Calculated properties

crystal & space group & case & expt. & functional & EA [eV] \\
\hline
AlN(10-10) & - & 8.1 Å slab & AlN (P63mc): electron affinity 1.9 eV & HSE06@PBE & 2.77 \\
Bi2SrO6(11-20) & P-31m, No. 162 & 11.1 Å slab & - & DFT (PBEsol) & 6.10 \\
TaInS2Se2(001) & P21/c, No. 14 & 12.7 Å slab & - & r2SCAN meta-GGA & 5.67 \\
orthorhombic BaCl2 & Pnma & (001) surface, 14.0 Å film & - & r2SCAN meta-GGA & 1.17 \\